{"compound": "orthorhombic CsNa₂Bi", "space_group": "Pmmn, #59", "system": "neutral point defect Va_Na, 32-atom cell", "method": "DFT-HSE06", "computed largest energy gap near the Fermi level [eV]": 0.445, "computed gap between the highest occupied and lowest unoccupied levels [eV]": 0.000}